Relaxed structures from a DFT study of Sb on Al's site at the Sb core of the 30° Shockley partial in AlSb (F-43m)

They can include metastable forms and reference structures, such as a clean host or a free molecule. Learned potentials proposed many of the starting structures, and made any amorphous part.

The defect in the dipole's cell (Al287Sb289, charge -2), relaxed in r2SCAN:
576
Lattice="23.3494 -21.4254 1.0394 22.1577 21.4254 -0.9375 0 0 17.4789" pbc="T T T"
Sb 13.628 10.273 -0.393
Al 16.169 11.146 -0.255
Al 31.3 11.154 -0.329
Sb 18.743 6.681 -0.2
Sb 26.318 6.674 -0.175
Al 21.269 7.566 -0.168
Al 28.831 7.564 -0.237
Sb 21.237 10.24 -0.186
Sb 28.797 10.234 -0.241
Al 23.761 11.128 -0.182
Sb 16.187 13.824 -0.233
Al 18.726 14.704 -0.155
Al 26.282 14.695 -0.175
Sb 23.886 3.107 -0.082
Al 18.828 4.005 -0.117
Al 26.395 4.002 -0.113
Sb 23.761 13.802 -0.144
Sb 18.783 17.378 -0.065
Sb 26.305 17.366 -0.088
Al 24.022 0.435 0.042
Al 21.32 18.282 -0.038
Al 16.57 0.438 0.068
Sb 14.118 -0.516 0.166
Al 14.147 -3.192 0.304
Al 29.268 -3.117 0.256
Sb 31.908 -7.558 0.422
Sb 34.461 -3.909 0.418
Al 11.69 -6.852 0.487
Al 34.442 -6.614 0.526
Sb 11.703 -4.226 0.505
Sb 9.14 -7.621 0.647
Al 6.659 -3.153 0.801
Al 37.021 -3.064 0.909
Sb 6.713 -0.478 1.042
Al 4.26 0.46 1.062
Sb 44.854 -0.462 1.159
Al 42.368 0.45 1.225
Sb 4.573 3.127 1.319
Sb 37.183 -0.402 1.36
Al 7.153 3.951 1.374
Sb 7.252 6.648 1.475
Al 37.572 4.084 1.612
Sb 37.618 6.745 1.651
Al 9.794 7.545 1.694
Sb 35.066 3.262 1.808
Al 32.587 7.624 1.802
Sb 32.572 10.28 1.828
Al 12.345 11.17 1.768
Sb 14.939 6.667 1.887
Sb 30.096 6.681 1.94
Sb 17.441 10.25 1.942
Al 30.16 4.007 2.007
Sb 22.541 6.677 2.025
Al 17.464 7.572 1.972
Al 25.058 7.565 2.011
Sb 25.023 10.237 1.999
Al 19.972 11.134 1.998
Al 27.541 11.127 1.954
Sb 19.98 13.809 2.033
Sb 27.535 13.795 1.991
Sb 32.735 -0.452 2.123
Sb 12.746 2.95 2.078
Sb 20.108 3.116 2.095
Sb 27.657 3.109 2.077
Al 15.148 3.99 2.088
Al 22.62 4.003 2.094
Al 22.508 14.701 2.051
Sb 22.549 17.374 2.14
Al 25.074 18.282 2.119
Sb 10.464 -0.668 2.153
Sb 25.307 -0.459 2.232
Al 20.283 0.446 2.244
Al 27.814 0.437 2.189
Sb 17.799 -0.462 2.276
Sb 20.381 -18.296 2.391
Al 22.902 -17.391 2.354
Sb 22.986 -14.714 2.434
Al 25.518 -13.827 2.444
Al 22.991 -6.689 2.449
Sb 22.932 -4.015 2.383
Al 17.896 -3.135 2.402
Al 25.452 -3.13 2.386
Al 12.921 0.34 2.378
Al 17.972 -13.804 2.499
Sb 17.977 -11.135 2.529
Sb 25.544 -11.148 2.477
Al 28.08 -10.269 2.532
Al 20.494 -10.248 2.479
Sb 20.472 -7.575 2.466
Sb 28.071 -7.588 2.502
Al 15.44 -6.723 2.537
Sb 15.407 -4.057 2.491
Sb 30.561 -4.01 2.483
Al 33.087 -3.076 2.534
Al 12.951 -10.317 2.649
Al 30.602 -6.689 2.583
Al 35.048 0.724 2.617
Sb 33.164 -11.179 2.689
Sb 12.951 -7.672 2.663
Sb 35.714 -7.556 2.743
Al 10.44 -3.299 2.666
Al 7.892 -6.737 2.856
Sb 7.905 -4.08 2.939
Al 38.263 -6.7 2.982
Sb 38.317 -4.021 3.07
Al 40.88 -3.143 3.169
Sb 3.014 -0.462 3.221
Al 8.173 0.383 3.182
Al 0.541 0.458 3.286
Sb 41.131 -0.474 3.396
Al 38.638 0.401 3.5
Sb 8.558 3.046 3.529
Sb 38.79 3.102 3.747
Sb 11.095 6.572 3.887
Al 36.366 7.62 3.859
Al 11.166 3.847 3.997
Al 33.864 4.186 4.004
Sb 33.828 6.824 3.995
Al 13.617 7.542 4.034
Sb 13.616 10.242 3.974
Al 31.314 11.145 4.037
Al 28.837 7.574 4.131
Sb 28.802 10.242 4.128
Al 16.154 11.134 4.114
Sb 16.172 13.819 4.142
Sb 31.424 3.11 4.179
Sb 18.751 6.684 4.173
Sb 26.325 6.676 4.195
Al 21.273 7.571 4.204
Sb 21.244 10.245 4.185
Al 23.767 11.135 4.188
Sb 23.771 13.808 4.223
Al 18.713 14.699 4.221
Al 26.293 14.706 4.19
Al 31.519 0.414 4.334
Sb 16.395 3.104 4.293
Sb 23.887 3.111 4.293
Al 18.885 4.011 4.298
Al 26.393 4.002 4.258
Sb 18.765 17.375 4.318
Sb 26.335 17.377 4.267
Al 21.303 18.28 4.34
Sb 21.542 -0.452 4.441
Sb 29.02 -0.459 4.419
Al 24.043 0.439 4.411
Sb 24.14 -18.291 4.533
Al 16.539 0.428 4.45
Al 19.132 -17.398 4.593
Al 26.684 -17.395 4.55
Sb 26.784 -14.715 4.625
Al 21.728 -13.822 4.628
Sb 24.257 -7.58 4.644
Sb 19.155 -4.017 4.598
Sb 26.73 -4.024 4.594
Al 21.662 -3.124 4.561
Al 29.254 -3.121 4.634
Sb 14.087 -0.542 4.59
Sb 19.209 -14.718 4.669
Al 29.341 -13.862 4.699
Sb 29.364 -11.167 4.723
Sb 21.748 -11.144 4.662
Al 16.72 -10.251 4.727
Al 24.273 -10.257 4.659
Sb 16.7 -7.585 4.724
Al 19.208 -6.688 4.655
Al 26.786 -6.699 4.672
Al 14.147 -3.201 4.688
Sb 14.213 -11.152 4.828
Al 31.898 -10.259 4.85
Sb 31.913 -7.561 4.791
Al 11.679 -6.78 4.84
Sb 34.477 -3.909 4.782
Al 34.447 -6.616 4.892
Sb 11.668 -4.138 4.855
Sb 9.15 -7.622 5.015
Al 6.693 -3.116 5.152
Al 35.107 0.723 5.232
Al 37.059 -3.1 5.259
Sb 6.803 -0.442 5.343
Al 4.327 0.459 5.378
Sb 44.796 -0.462 5.561
Al 42.304 0.447 5.636
Sb 37.417 -0.473 5.713
Sb 4.643 3.126 5.66
Al 7.25 3.933 5.733
Sb 7.262 6.635 5.845
Al 37.594 4.088 5.949
Sb 37.625 6.748 6.022
Al 9.809 7.511 6.039
Sb 35.107 3.239 6.131
Al 12.342 11.163 6.131
Sb 10.308 -0.621 6.189
Sb 14.918 6.666 6.248
Al 32.583 7.64 6.208
Sb 32.571 10.294 6.216
Sb 12.46 3.026 6.278
Al 30.15 4.015 6.346
Sb 30.092 6.69 6.311
Al 17.45 7.561 6.337
Sb 17.434 10.241 6.308
Al 27.544 11.133 6.323
Sb 27.649 3.113 6.45
Al 14.973 3.981 6.377
Sb 22.544 6.679 6.397
Al 25.061 7.568 6.38
Sb 25.026 10.24 6.369
Al 19.968 11.128 6.365
Sb 19.984 13.803 6.398
Sb 27.538 13.801 6.358
Al 22.513 14.699 6.416
Sb 32.958 -0.391 6.476
Sb 20.136 3.114 6.499
Al 22.64 4.006 6.484
Sb 22.566 17.373 6.499
Al 25.093 18.286 6.47
Sb 25.276 -0.46 6.625
Al 20.277 0.442 6.619
Al 27.772 0.44 6.59
Al 22.891 -17.391 6.726
Sb 17.785 -0.458 6.656
Al 12.683 0.358 6.681
Sb 20.366 -18.298 6.764
Sb 22.985 -14.713 6.803
Al 25.519 -13.821 6.809
Sb 25.547 -11.142 6.844
Sb 20.467 -7.571 6.845
Al 22.986 -6.687 6.823
Sb 22.925 -4.014 6.762
Sb 30.587 -3.989 6.846
Al 17.884 -3.129 6.78
Al 25.444 -3.13 6.761
Al 17.974 -13.796 6.868
Sb 17.976 -11.128 6.907
Al 28.085 -10.264 6.892
Al 20.491 -10.242 6.853
Sb 28.083 -7.58 6.866
Al 15.432 -6.711 6.919
Al 30.615 -6.673 6.947
Sb 15.395 -4.049 6.883
Al 33.118 -3.042 6.891
Sb 33.171 -11.205 7.047
Al 12.941 -10.279 7.022
Sb 12.93 -7.626 7.025
Al 10.402 -3.126 7.01
Sb 35.709 -7.561 7.114
Al 7.891 -6.714 7.214
Sb 7.909 -4.06 7.298
Al 38.255 -6.7 7.363
Sb 38.298 -4.018 7.468
Sb 3.067 -0.457 7.547
Al 40.858 -3.137 7.552
Al 8.261 0.345 7.572
Al 0.588 0.456 7.628
Sb 41.038 -0.46 7.818
Al 38.538 0.475 7.96
Sb 8.514 3.033 7.952
Sb 38.766 3.149 8.128
Al 36.364 7.623 8.228
Al 33.866 4.066 8.348
Sb 11.078 6.6 8.273
Sb 13.613 10.243 8.342
Al 11.079 3.885 8.372
Sb 33.854 6.736 8.355
Al 13.606 7.545 8.401
Al 31.305 11.174 8.406
Sb 31.392 3.139 8.538
Sb 18.734 6.68 8.54
Al 28.834 7.573 8.504
Sb 28.802 10.244 8.498
Al 16.154 11.128 8.481
Sb 16.181 13.81 8.507
Al 31.606 0.476 8.619
Sb 16.272 3.111 8.602
Al 18.795 4.004 8.637
Al 26.401 4.006 8.638
Sb 26.322 6.678 8.567
Al 21.262 7.564 8.572
Sb 21.236 10.24 8.554
Al 23.762 11.131 8.557
Sb 23.767 13.806 8.593
Al 18.721 14.696 8.585
Al 26.289 14.706 8.555
Sb 26.328 17.377 8.635
Sb 23.894 3.109 8.68
Sb 18.783 17.371 8.675
Al 21.323 18.278 8.7
Sb 21.508 -0.454 8.832
Sb 29.1 -0.447 8.751
Al 16.466 0.439 8.802
Al 24.013 0.436 8.799
Sb 24.166 -18.29 8.882
Al 26.716 -17.396 8.883
Al 21.648 -3.125 8.939
Sb 13.984 -0.459 8.902
Al 19.122 -17.391 8.962
Sb 19.208 -14.714 9.037
Sb 26.785 -14.716 8.986
Al 21.728 -13.818 8.994
Sb 21.752 -11.141 9.029
Al 24.276 -10.251 9.024
Sb 24.265 -7.576 9.009
Al 19.195 -6.684 9.032
Al 26.793 -6.692 9.033
Sb 19.136 -4.011 8.98
Sb 26.743 -4.016 8.958
Al 14.094 -3.129 9.041
Al 29.268 -3.113 8.993
Al 29.337 -13.855 9.053
Sb 29.362 -11.163 9.084
Al 16.709 -10.247 9.104
Sb 16.683 -7.579 9.108
Sb 14.195 -11.135 9.202
Al 31.901 -10.268 9.203
Sb 31.911 -7.568 9.154
Al 11.661 -6.716 9.203
Sb 11.62 -4.069 9.199
Sb 34.461 -3.912 9.156
Al 34.442 -6.618 9.262
Sb 9.145 -7.598 9.376
Al 6.686 -3.123 9.513
Al 37.021 -3.067 9.65
Sb 6.79 -0.445 9.695
Al 4.316 0.459 9.741
Sb 44.862 -0.468 9.909
Al 42.374 0.445 9.971
Sb 4.605 3.13 10.029
Sb 37.183 -0.406 10.104
Al 7.191 3.971 10.092
Sb 7.24 6.666 10.214
Al 37.573 4.083 10.353
Sb 37.62 6.743 10.392
Al 9.787 7.539 10.406
Sb 35.067 3.262 10.548
Al 32.591 7.64 10.542
Al 12.341 11.167 10.499
Sb 14.909 6.673 10.618
Sb 32.571 10.3 10.567
Sb 10.278 -0.585 10.678
Sb 12.416 3.053 10.652
Al 14.937 3.989 10.747
Al 30.168 4.014 10.749
Sb 30.101 6.69 10.68
Al 17.443 7.563 10.709
Sb 17.431 10.243 10.68
Sb 25.02 10.235 10.738
Al 19.965 11.129 10.736
Al 27.538 11.13 10.691
Sb 27.531 13.797 10.725
Sb 20.071 3.114 10.844
Sb 27.667 3.112 10.821
Al 22.595 3.998 10.842
Sb 22.532 6.672 10.764
Al 25.052 7.563 10.751
Sb 19.981 13.807 10.771
Al 22.511 14.701 10.787
Al 25.094 18.283 10.842
Sb 32.739 -0.452 10.86
Al 27.82 0.439 10.929
Sb 22.563 17.376 10.875
Sb 25.314 -0.46 10.974
Sb 17.694 -0.44 11.036
Al 20.208 0.442 10.994
Sb 20.372 -18.299 11.116
Al 22.887 -17.39 11.063
Sb 22.936 -4.017 11.125
Al 25.455 -3.131 11.126
Al 12.649 0.389 11.068
Sb 22.986 -14.714 11.165
Al 17.974 -13.805 11.239
Al 25.515 -13.82 11.169
Sb 25.543 -11.143 11.208
Al 20.496 -10.248 11.22
Sb 20.475 -7.576 11.208
Sb 28.072 -7.582 11.231
Al 22.994 -6.69 11.19
Sb 15.343 -3.999 11.245
Sb 30.563 -4.007 11.216
Al 17.849 -3.112 11.152
Sb 17.981 -11.136 11.27
Al 28.077 -10.261 11.251
Al 15.405 -6.672 11.289
Al 30.602 -6.683 11.308
Al 33.089 -3.076 11.271
Sb 33.163 -11.183 11.419
Al 12.927 -10.232 11.394
Sb 12.894 -7.562 11.409
Al 10.375 -3.1 11.387
Al 35.05 0.724 11.357
Sb 35.714 -7.558 11.48
Al 7.886 -6.727 11.582
Al 38.263 -6.703 11.721
Sb 7.903 -4.078 11.655
Sb 38.32 -4.023 11.81
Al 40.884 -3.146 11.909
Sb 3.089 -0.459 11.938
Al 8.188 0.406 11.89
Al 0.593 0.447 12.018
Sb 41.136 -0.476 12.139
Al 38.643 0.398 12.241
Sb 8.434 3.077 12.308
Sb 38.795 3.098 12.483
Sb 11.064 6.626 12.636
Al 36.364 7.633 12.587
Al 10.995 3.922 12.725
Al 33.87 4.19 12.744
Sb 33.83 6.829 12.732
Sb 13.611 10.248 12.714
Al 13.603 7.551 12.771
Al 31.314 11.159 12.776
Sb 31.431 3.112 12.919
Sb 18.729 6.673 12.908
Sb 26.325 6.677 12.932
Al 21.258 7.559 12.942
Al 28.838 7.579 12.869
Sb 21.233 10.235 12.922
Sb 28.803 10.249 12.866
Al 16.152 11.135 12.853
Al 23.759 11.127 12.926
Sb 16.174 13.82 12.881
Al 26.288 14.696 12.927
Sb 16.23 3.113 12.983
Sb 23.885 3.108 13.026
Al 18.773 3.996 13.011
Al 26.393 4.003 12.995
Sb 23.765 13.801 12.962
Al 18.716 14.7 12.959
Sb 26.324 17.369 13.01
Al 24.034 0.436 13.141
Al 31.525 0.415 13.072
Sb 18.773 17.376 13.057
Al 21.314 18.281 13.076
Sb 24.109 -18.295 13.238
Al 26.631 -17.387 13.217
Sb 21.529 -0.454 13.162
Sb 29.028 -0.46 13.156
Al 16.391 0.442 13.217
Al 19.138 -17.402 13.327
Sb 19.144 -4.015 13.324
Sb 26.737 -4.027 13.331
Al 21.654 -3.125 13.295
Sb 13.865 -0.436 13.347
Sb 19.215 -14.723 13.404
Sb 26.768 -14.709 13.353
Al 21.733 -13.826 13.363
Al 29.312 -13.822 13.413
Sb 21.754 -11.149 13.398
Sb 29.351 -11.137 13.449
Al 24.278 -10.26 13.396
Sb 16.692 -7.578 13.447
Sb 24.264 -7.584 13.381
Al 19.204 -6.686 13.388
Al 26.792 -6.702 13.408
Al 14.071 -3.112 13.44
Al 29.259 -3.123 13.371
Sb 14.206 -11.134 13.544
Al 16.718 -10.245 13.459
Sb 31.91 -7.541 13.518
Sb 34.48 -3.906 13.52
Al 31.887 -10.232 13.562
Al 11.628 -6.658 13.61
Al 34.449 -6.611 13.627
Sb 11.566 -3.976 13.625
Sb 9.136 -7.604 13.752
Al 6.692 -3.172 13.874
Al 37.061 -3.098 13.997
Sb 6.876 -0.503 14.043
Al 35.107 0.725 13.971
Al 4.385 0.443 14.122
Sb 44.824 -0.462 14.292
Al 42.325 0.446 14.371
Sb 4.497 3.128 14.351
Al 7.012 4.03 14.361
Sb 37.416 -0.471 14.451
Sb 7.212 6.702 14.569
Al 37.602 4.086 14.684
Sb 37.629 6.746 14.745
Al 9.753 7.599 14.728
Sb 35.113 3.24 14.871
Al 32.583 7.64 14.945
Al 12.342 11.176 14.87
Sb 12.362 3.053 15.019
Sb 14.91 6.668 14.986
Sb 30.092 6.69 15.048
Sb 17.431 10.239 15.048
Sb 32.569 10.295 14.953
Al 30.152 4.015 15.083
Sb 22.537 6.673 15.131
Al 17.451 7.557 15.079
Al 25.056 7.562 15.117
Sb 25.019 10.233 15.107
Al 19.966 11.125 15.104
Al 27.538 11.123 15.063
Sb 19.983 13.802 15.138
Sb 27.524 13.791 15.103
Sb 32.96 -0.39 15.217
Sb 20.1 3.112 15.193
Sb 27.651 3.11 15.184
Al 14.935 3.988 15.159
Al 22.615 4 15.2
Al 22.513 14.698 15.156
Sb 22.565 17.374 15.242
Al 25.093 18.283 15.217
Sb 25.28 -0.464 15.35
Al 20.265 0.442 15.331
Al 27.775 0.437 15.323
Sb 17.769 -0.458 15.351
Sb 20.372 -18.299 15.502
Al 22.897 -17.395 15.458
Sb 22.985 -14.717 15.542
Al 25.516 -13.824 15.548
Sb 22.93 -4.019 15.49
Al 17.878 -3.13 15.505
Al 25.448 -3.134 15.495
Al 17.98 -13.802 15.601
Sb 17.981 -11.134 15.632
Sb 25.548 -11.144 15.585
Al 28.083 -10.26 15.635
Al 20.497 -10.249 15.586
Sb 20.473 -7.577 15.572
Sb 28.083 -7.577 15.608
Al 15.428 -6.71 15.639
Al 22.991 -6.692 15.558
Sb 15.383 -4.043 15.579
Sb 30.589 -3.988 15.587
Al 33.12 -3.041 15.63
Al 12.626 0.406 15.609
Al 12.938 -10.28 15.741
Sb 12.925 -7.624 15.73
Al 30.616 -6.672 15.686
Sb 33.15 -11.139 15.774
Sb 35.71 -7.551 15.853
Al 10.379 -3.232 15.936
Al 7.88 -6.744 15.964
Al 38.258 -6.694 16.101
Sb 7.867 -4.088 16.06
Sb 38.301 -4.013 16.206
Al 40.862 -3.133 16.288
Sb 3.098 -0.458 16.291
Al 7.923 0.404 16.334
Al 0.609 0.453 16.366
Sb 41.041 -0.455 16.548
Sb 8.125 3.051 16.526
Sb 10.348 -0.636 16.649
Al 38.54 0.479 16.695
Sb 38.775 3.154 16.868
Sb 11.084 6.82 16.948
Al 36.368 7.606 16.953
Al 33.864 4.062 17.085
Sb 33.854 6.731 17.09
Al 13.662 7.582 17.147
Sb 16.314 3.106 17.338
Sb 31.39 3.136 17.276
Sb 10.883 3.925 17.312
Al 31.603 0.473 17.358
Sb 21.521 -0.455 17.538
Sb 29.096 -0.45 17.49
Sb 24.148 -18.293 17.633
Al 26.687 -17.399 17.639
Al 19.136 -17.392 17.707
Sb 26.778 -14.719 17.732
Al 21.731 -13.822 17.736
Sb 24.265 -7.579 17.75
Sb 19.149 -4.022 17.693
Sb 26.742 -4.018 17.699
Al 21.656 -3.127 17.664
Sb 19.21 -14.714 17.777
Al 29.322 -13.843 17.811
Sb 29.356 -11.155 17.835
Sb 21.753 -11.144 17.769
Al 16.715 -10.261 17.828
Al 24.279 -10.256 17.768
Sb 16.695 -7.594 17.817
Al 19.204 -6.694 17.757
Al 26.794 -6.695 17.778
Sb 14.203 -11.157 17.912
Al 31.892 -10.255 17.955
